Computed values

bare Ru(0001), reaction [C6H15O3Si]* + MoO2Cl2 → Cl* + [C6H15O3Si]MoO2Cl* at a full inhibitor layer of trimethoxy(propyl)silane (bound by Si(nPr)(OMe)3 → SiC6H15O3* + ½ H2; 1.9 per nm²), 1.57 nm² cell / optB88-vdW//r2SCAN+rVV10 (remark: not checked against measurements; other bonds change too) / ΔE_rxn (separated reactants → adsorbed products): -0.77 eV
amorphous oxide with a metal composition of In:Ga:Zn = 2:1:3, O atom (bonded to 3 In and 1 Zn; to 2 In and 1 Zn without the defect; 2.62 Å from the defect) at an O vacancy holding two H (charge 0; as two H on metals; the missing O was bonded to 1 In and 2 Zn; nearest metals Zn at 2.2 Å, In at 2.2 Å, Zn at 2.4 Å, In at 2.9 Å and Zn at 3.2 Å) / LAK on r2SCAN geometries (remark: such values missed their lab check; a learned potential made the glass) / electric quadrupole coupling constant C_Q of the O-17 nucleus: 3.18 MHz
aqueous scission of the silicon–oxygen bond in Si(OSiH3)(OH)2-OH (a molecular model for SiO2) by HF in the presence of H3O⁺, 3 further explicit waters, etchant at 1 mol/L, its parts already together, associative path / B3LYP-D4/C-PCM (remark: this method missed its lab check) / free energy rise between the two structures that determine the ωB97M-V barrier (25 °C): 68.6 kJ/mol
β-Si3N4, C_Si–H_i complex, net spin 1 μB at charge -2 and 0 μB at charge -3, in a metastable form at charge -2 / HISS (remark: one charge is never the lowest (negative U); such values missed their lab check) / vertical photoionisation energy for electron release from charge state -3: 4.62 eV / vertical photoluminescence energy for hole capture at charge -3: 2.00 eV
atomic F adsorbed on fluorinated bixbyite In2O3(111), with 10.1 F per nm², coverage 0.56 per nm² / RPBE-D3//r2SCAN+rVV10 (remark: not checked against measurements; the gap nearly closes, so it's sensitive to the cell and method; one of several forms of this termination; a bond of the surface opens) / ΔE_ads (negative means binding): -1.72 eV / adsorption energy with respect to 1/2 F2(g): -0.74 eV
Ta(NMe2)5 adsorbed on bare Mo(110), coverage 0.89 per nm², intact / r2SCAN+rVV10 (remark: partly dissociated, with a bond stretched by over 18%; at best metastable, as a reacted form is lower in r2SCAN+rVV10) / distortion energy of the surface on adsorption: 0.62 eV / deformation energy of the adsorbate: 4.35 eV / interaction energy between the deformed adsorbate and the deformed surface: -7.49 eV / adsorption energy contribution from nonlocal vdW correlation: -1.65 eV
4H-SiC (P63mc), O_C defect, 4H polytype, charge +1, spin 1/2, on the hexagonal site of C, about Cs symmetry, nucleus: Si with 3 C at 1.85 Å, with the most spin / r2SCAN on HSE06 geometries (remark: the isotropic part lacks core polarization) / ²⁹Si isotropic hyperfine coupling constant: -384 MHz / axial spin-dipolar term b of the ²⁹Si A-tensor (A∥ = a_iso + 2b): -62.8 MHz
amorphous Al2O3 with 7.2 F atoms/nm², C atom (bonded to 3 H and C) of intact adsorbed EtSH, coverage 0.90 per nm² / r2SCAN ΔSCF on r2SCAN+rVV10 geometries (remark: not checked against measurements; one small patch, and a learned potential made the glass; the surface is metastable, as it has a lower form; a bond of the surface opens) / C 1s core-level shift vs. C bonded to 3 H and C in gaseous EtSH: 0.37 eV / initial-state part of the C 1s shift (relative to C bonded to 3 H and C in gaseous EtSH): 1.15 eV / final-state (screening) part of the C 1s shift (relative to C bonded to 3 H and C in gaseous EtSH): -0.78 eV